r²SCAN predicts that Sb on Si's site next to Te on Si's site in diamond cubic Si (Fd-3m) (net spin 0 μB at charge +3 and 1 μB at charge +2) (remark: the pair isn't bound at some charges; one charge would lose its carrier to a band; such values missed their lab check) has a lattice relaxation energy in charge state +3, starting from the relaxed structure of charge state +2 of 0.18 eV, a dimensionless Huang–Rhys coupling constant S for the defect relaxing in charge state +3 from its charge +2 geometry of 12, an effective phonon energy at charge +3, +3/+2 configuration coordinate of 15 meV, a lattice relaxation energy in charge state +2, starting from the relaxed structure of charge state +3 of 0.13 eV, a dimensionless Huang–Rhys coupling constant S for the defect relaxing in charge state +2 from its charge +3 geometry of 12 and an effective phonon energy at charge +2, +3/+2 configuration coordinate of 11 meV.